First-principles data

[DFT-HSE06] pyrochlore La2Ir2O7, F dopant on an O site (F_{O}) (next to 4 La), substitution level 1/28: substitution energy = -0.76 eV
[PET-OMat-S (machine-learned potential)] VWRh6 [No. 187], Nb dopant on a vanadium site (Nb_{V}), substitution level 1/6: substitution energy = -0.44 eV
[DFT-HSE06] A15 Nb3Si [Pm-3n], Mg substituting for Nb, 1 in 24: substitution energy = 0.79 eV
[r2SCAN+SOC] wurtzite zinc(II) oxide, Se dopant on a Zn site (Se_{Zn}), substitution level 1/18: substitution energy = 5.07 eV
[SevenNet-0 (machine-learned potential)] Cd2Zn2S3Te [P3m1], Se substituting for Te (next to 1 Cd and 3 Zn), 1 in 6: substitution energy = -0.59 eV
[DFT-PBEsol] CN [No. 58], Be dopant on a N site (Be_{N}), substitution level 1/16: substitution energy = 2.68 eV
[WC] LaAuCu4 [F-43m], Pt substituting for Au, 1 in 4 (remark: doubtful: it includes the strain energy of another functional's geometry): substitution energy = -0.18 eV
[PET-MAD-S 1.6 (machine-learned potential)] Y5Ir2Ga [No. 69], Hg dopant on a Ga site (Hg_{Ga}), substitution level 1/4: substitution energy = 0.19 eV
[DFT-r2SCAN] K2CaHfSe4 [No. 10], Sr dopant on a K site (Sr_{K}) (site 2 of 2), substitution level 1/8: substitution energy = -1.20 eV
[DFT (LDA)] ordered Sn0.4Ge0.6 [No. 12], Sb dopant on a Ge site (Sb_{Ge}) (site 2 of 3), substitution level 1/18 (remark: doubtful: it includes the strain energy of another functional's geometry): substitution energy = 0.40 eV
[OFR2] BaCoGa4 [No. 51], Au dopant on a Co site (Au_{Co}), substitution level 1/4 (remark: doubtful: it includes the strain energy of another functional's geometry): substitution energy = 0.13 eV
[MS1] WAlO4 [C2/m], Na substituting for Al, 1 in 6 (remark: doubtful: it includes the strain energy of another functional's geometry): substitution energy = 3.50 eV
[DFT-PBEsol] La3PdCu3 [C2], Lu substituting for La (12-fold site), 1 in 15: substitution energy = 0.12 eV
[WC] B11 TiAu [No. 129], Re dopant on an Au site (Re_{Au}), substitution level 1/16 (remark: doubtful: it includes the strain energy of another functional's geometry): substitution energy = 1.82 eV
[DFT-PBEsol] ordered ZnS0.75Se0.25 [No. 8], I dopant on a S site (I_{S}) (site 1 of 6), substitution level 1/12: substitution energy = 2.29 eV
[MACE-MPA-0+D3(BJ) (machine-learned potential)] chalcopyrite zinc tin arsenide, Hf dopant on a Sn site (Hf_{Sn}), substitution level 1/8: substitution energy = 0.24 eV
[r2SCAN+rVV10] Pt2Se3Te [P2/m], Bi substituting for Te, 1 in 4: substitution energy = 0.22 eV
[DFT-PBEsol] Y5Sb3 [No. 193], As dopant on a Sb site (As_{Sb}), substitution level 1/12: substitution energy = -0.23 eV
[DFT (LDA)] GaAlNP [No. 115], C dopant on a N site (C_{N}), substitution level 1/8 (remark: doubtful: it includes the strain energy of another functional's geometry): substitution energy = 2.95 eV
[SevenNet-0 (machine-learned potential)] Cd2HgSe2Te [No. 44], As dopant on a Te site (As_{Te}), substitution level 1/5: substitution energy = 0.68 eV
[r2SCAN+SOC] Zr5Ga2Sb [Fmmm], Ge substituting for Sb, 1 in 4: substitution energy = 0.38 eV
[PET-OMat-S (machine-learned potential)] Ca2IrPd3Sn4 [No. 115], Bi dopant on a Sn site (Bi_{Sn}) (site 1 of 3), substitution level 1/16: substitution energy = 0.49 eV
[DFT-r2SCAN] Ba2LaTaO6 [No. 148], N dopant on an O site (N_{O}), substitution level 1/18: substitution energy = 5.38 eV
[DFT-PBEsol] Ca2MgO3 [No. 164], As dopant on an O site (As_{O}) (next to 3 Ca and 3 Mg), substitution level 1/12: substitution energy = 7.98 eV
[PET-OMAD-S (machine-learned potential)] LaPdCd [No. 157], Li dopant on a Pd site (Li_{Pd}) (next to 3 Cd and 6 La), substitution level 1/9: substitution energy = 1.74 eV
[DFT-r2SCAN] B4 magnesium selenide, Sb dopant on a Se site (Sb_{Se}), substitution level 1/24: substitution energy = 3.65 eV
[optB88-vdW] Na3CrH6 [No. 148], Cd dopant on a Cr site (Cd_{Cr}), substitution level 1/7 (remark: doubtful: it includes the strain energy of another functional's geometry): substitution energy = 2.99 eV
[PET-OMat-S (machine-learned potential)] LaRh2PtB [No. 10], Y dopant on a La site (Y_{La}), substitution level 1/6: substitution energy = -0.46 eV
[optB88-vdW] ZrMoSeTe3 [No. 156], I dopant on a Te site (I_{Te}) (site 3 of 3), substitution level 1/12: substitution energy = -0.81 eV
[r2SCAN+D3(BJ)] GaAl6P4As3 [No. 44], Ge dopant on a P site (Ge_{P}) (site 2 of 2), substitution level 1/8: substitution energy = 2.56 eV
[r2SCAN+D3(BJ)] Tl2Hg3Se4 [No. 15], As dopant on a Se site (As_{Se}) (site 1 of 2), substitution level 1/16: substitution energy = 1.60 eV
[r2SCAN+rVV10] CuZnP2O7 [No. 5], N dopant on an O site (N_{O}) (site 1 of 4), substitution level 1/28 (remark: doubtful: it includes the strain energy of another functional's geometry): substitution energy = 4.43 eV